We ran DFT (r2SCAN) on an In atom (bonded to 6 O; to 5 O without the defect; 3.55 Å from the defect) at an O vacancy (charge +2; the missing O was bonded to 2 In and 1 Zn; nearest metals In at 2.2 Å, Ga at 2.4 Å, Zn at 2.7 Å, Ga at 3.0 Å and In at 3.0 Å) in glassy InGaZnO4 (remark: not checked against measurements; a learned potential made the glass; without the cell's charged background, about 0.2 eV higher per unit of positive charge; with the core hole its sign may differ) and found that its In 1s BE shift (initial state only) vs. mean In BE of the defect-free film is -0.40 eV and its initial-state indium 1s core-electron binding energy minus that of the same atom without the defect is 0.00 eV.